First-principles data

| Formula | Case | Method | Remark | Result |
|---|---|---|---|---|
| bare Cu(111) | reaction HfCp(NMe2)3 → C11H22HfN3* + H* (by C-H scission; HfCp(NMe2)3 = (cyclopentadienyl)tris(dimethylamido)hafnium) at a full inhibitor layer of benzenethiol (bound by PhSH → C6H5S* + ½ H2; 5.4 per nm²), 1.48 nm² cell, gas at 10 Pa | transition-state theory on optB88-vdW//r2SCAN+rVV10 | not checked against measurements; a surface atom is drawn up, over an unknown barrier; from a constrained structure, not a true saddle; its electronic state is in doubt; the final products' energy is unknown; with estimated vibrations | log10(r_net / s⁻¹) per site at 150 °C, competing reactions neglected -31.9; log10(r_net / s⁻¹) per site at 250 °C, competing reactions neglected -26.3; log10(r_net / s⁻¹) per site at 350 °C, competing reactions neglected -22.5 |
| non-crystalline SiO2 with 4.1 surface OH groups per square nanometer | reaction O-H* + Ta(NMe2)5 → O-Ta(NMe2)4* + HNMe2 (Ta(NMe2)5 = pentakis(dimethylamido)tantalum) at a full inhibitor layer of (dimethylamino)trimethylsilane (bound by SiMe3(NMe2) + H* → SiC3H9* + C2H7N; 2.8 per nm²), less one molecule per cell,, 1.45 nm² cell, gas at 10 Pa | transition-state theory on rev-vdW-DF2//r2SCAN+rVV10 | not checked against measurements; one patch of a glass that a learned potential made; the slab has a lower form; with estimated vibrations | log10(r_net / s⁻¹) per site at 150 °C, competing reactions neglected -7.4; log10(r_net / s⁻¹) per site at 250 °C, competing reactions neglected -6.9; log10(r_net / s⁻¹) per site at 350 °C, competing reactions neglected -6.5 |
| hydrogen-passivated Si0.5Ge0.5(100)-(2×1) surface with a single H on every dimer atom | reaction Si-H* + SiH4 → Si-SiH3* + H2, 1.22 nm² cell, gas at 10 Pa | transition-state theory on optB88-vdW//r2SCAN+rVV10 | r2SCAN+rVV10 missed its lab check on sticking probabilities; one random arrangement of the alloy; other bonds change too; with estimated vibrations | log10(r_net / s⁻¹) per site at 150 °C, competing reactions neglected -20.1; log10(r_net / s⁻¹) per site at 250 °C, competing reactions neglected -15.8; log10(r_net / s⁻¹) per site at 350 °C, competing reactions neglected -12.8; log10(r_net / s⁻¹) per site at 450 °C, competing reactions neglected -10.6 |
| amorphous Si3N4 surface with 4.3 NH2 nm⁻² and 4.3 NH nm⁻² | reaction [C2H3O2]* + Hf(NEtMe)4 → NEtMe* + [C2H3O2]Hf(NEtMe)3 (Hf(NEtMe)4 = tetrakis(ethylmethylamido)hafnium) at a full inhibitor layer of acetic acid (bound by AcOH + NH2* → C2H3O2* + NH3; 4.3 per nm²), less one molecule per cell,, 1.16 nm² cell, gas at 10 Pa | transition-state theory on HSE06-D3(BJ)//r2SCAN+rVV10 | not checked against measurements; crowded by its periodic images; from a constrained structure, not a true saddle; its edge-sharing tetrahedra may be unusually reactive; one patch of a glass that a learned potential made; the slab has a lower form; with estimated vibrations | log10(r_net / s⁻¹) per site at 150 °C, competing reactions neglected -19.3; log10(r_net / s⁻¹) per site at 250 °C, competing reactions neglected -16.7; log10(r_net / s⁻¹) per site at 350 °C, competing reactions neglected -14.8 |